Calculated properties

Crystal	Symmetry	System	Theory	Density of states within about 0.2 eV of the Fermi energy [states/eV per atom]	Energy relative to the unstrained structure [meV atom⁻¹]	Uniaxial stress (+ tensile, − compressive) [GPa]
WPtNi<sub>2</sub>Al<sub>4</sub>	R3m	+2.25% uniaxial strain parallel to [11-20]	PBEsol	0.563	3.334	3.629